Crystal & System & Method & Remark & Result \\
\hline
hydrogenated amorphous SiCN with 39 atomic percent hydrogen (simulated as Si36N22C28H54) & reaction Si-C + H2 → Si-H + H-C of one molecule with one Si-C bond, single representative site, bond length 1.85 Å, nearest neighbors 1 H, 1 N and 2 C for the attacked Si and 1 H and 3 Si for the leaving C, whose other bonds lie at 106°, 110° and 116° to the breaking bond & transition-state theory on r²SCAN+rVV10 & not checked against measurements; the glass is a bond-switching model; other bonds change too; no tunnelling or back reaction & log10 prefactor (s⁻¹, incl. ZPE term, 900 °C) 10.2 \\
elementary step HCOOH* + I* → HCOO* + HI* on Mo(110) & - & rev-vdW-DF2 & this method missed its lab check & activation barrier with respect to the separately adsorbed reactants 1.30 eV \\
a-InGaZnO4 model prepared by cooling at 3 K/ps & O atom (bonded to 1 Ga and 3 Zn; 3.48 Å from the defect) at an O vacancy holding one H (charge +1; as H on metal; the missing O was bonded to 3 In and 1 Zn; nearest metals Zn at 2.0 Å, In at 2.0 Å, In at 2.7 Å, In at 3.1 Å and Ga at 3.3 Å) & HSE06 on r²SCAN geometries & such values missed their lab check; a learned potential made the glass & ¹⁷O quadrupole coupling C_Q (eQV_zz/h) 3.34 MHz \\
an isolated pair of neutral Ni and Hf atoms & lowest electronic state found, spin-unrestricted & scalar-relativistic r²SCAN & - & difference between the numbers of majority- and minority-spin electrons at 0.3 Å 4; difference between the numbers of majority- and minority-spin electrons at 0.35 Å 4; difference between the numbers of majority- and minority-spin electrons at 0.4 Å 4; difference between the numbers of majority- and minority-spin electrons at 0.45 Å 4; difference between the numbers of majority- and minority-spin electrons at 0.5 Å 4; difference between the numbers of majority- and minority-spin electrons at 0.6 Å 4 \\